Crystal & Symmetry & System & Theory & Remark & Result \\
\hline
chalcopyrite BeSiN₂ & I4̄2d & neutral vacant nitrogen site (Va(N)), N-rich chemical potentials & r2SCAN & - & formation energy 6.28 eV \\
CrRu11AlGe11 & P3 & (10-12) surface & r2SCAN & - & E_surf 1.82 J/m^2 \\
FeRu2Al3 & Cmmm & no spin & r2SCAN & - & heat of formation -0.48 eV per atom \\
Hf₃Zr₅O₁₅ & Fmm2 & - & r2SCAN & - & V/N 11.6 Å^3/atom \\
Ni₁₆GaSi₃₁H & Cm & nonmagnetic calculation & r2SCAN & - & calculated bandgap 0.00 eV \\
Rb₂PtH₄ & P4₂/mnm & - & r2SCAN & - & heat of formation -0.48 eV per atom \\
YAgBi₂₂Al₈O₄₈ & P1 & - & r²SCANh & - & calculated band gap with SOC 1.83 eV; calculated density 7.85 g cm⁻³; E_compound − E_competing phases 79 meV/atom \\
NaCl-type GaN & - & - & HSE06 & - & valence band complexity factor Nv*K* from HSE06 26.9; minimum effective mass of holes over all directions at the HSE06 level 0.60 m₀; largest principal hole effective mass (HSE06) 0.60 m₀; minimum vertical separation between the two highest valence bands near the VBM (HSE06) 1.08 eV; assured Nv*K* for holes (HSE06) 26.9; assured m*_DOS,h (HSE06) 5.40 m₀ \\
AgCrP₂S₆ & P2/c & - & r²SCAN+rVV10 & - & net magnetization 0.00 μB/atom \\
Ta₂IrC₂ & I4/mmm & - & PBEsol & - & modulus of rigidity (G) 154 GPa; elastic modulus (E) 397 GPa \\
Sr₂TiSiO₆ & Fm3̄m & - & r2SCAN & - & modulus of rigidity (G) 141 GPa; elastic modulus (E) 344 GPa \\
WMnFeAl & F4̄3m & - & r2SCAN & - & V/N 12.3 Å^3/atom \\
Fe5Pd7 & C2/m & - & r2SCAN & - & net magnetization 1.48 μB/atom \\
AgBiS₂ & P4/mmm & (101) slab & r²SCAN+rVV10 & perhaps lowered by a distortion & E_surf 0.45 J/m^2 \\
LaNi₄B & P6/mmm & - & r2SCAN & - & net magnetization 0.00 μB/atom \\
CrSi2N4 & P63/mmc & - & r²SCAN+rVV10 & - & V/N 9.7 Å^3/atom \\